CdCs2O2 [I4/mmm, no. 139], on the lattice of Rb2CdO2 | M11 | calculated VBM–CBM gap 7.89 eV
ordered HfTe0.75Se0.25 [C2, no. 5] | LAK | calculated VBM–CBM gap 0.00 eV
AsCLa3 [Pm-3m, no. 221], on the lattice of La3CSb | HISS+SOC | calculated VBM–CBM gap 0.00 eV
SiZn3 [Cmmm, no. 65], on the lattice of Cu3Si | PBEsol | calculated VBM–CBM gap 0.00 eV
AgH4NS4W [I-4, no. 82] | r2SCAN+D3(BJ) | calculated VBM–CBM gap 1.85 eV
Br6SrTh [R-3, no. 148], +2% biaxial strain in the (0001) plane | HSE06 | calculated VBM–CBM gap 5.48 eV
ordered Si0.5Ge0.5O2 [I-4m2, no. 119] | TASK | calculated VBM–CBM gap 5.44 eV
Ta2W2Ru [P-1] | rev-vdW-DF2 | calculated VBM–CBM gap 0.00 eV
AsB4N2P [P3m1, no. 156], +0.75% shear strain between [11-20] and [0001] | LDA | calculated VBM–CBM gap 0.00 eV
Zr3Ti3Sn2Si [P-62m] | mBEEF | calculated VBM–CBM gap 0.00 eV
AuO2Rb [C2/m, no. 12], on the lattice of KAuO2 | LDA | calculated VBM–CBM gap 1.22 eV
ordered HgGa0.5Al0.5 [C2/m, no. 12], on the lattice of Zn2GaAl | PBEsol | calculated VBM–CBM gap 0.00 eV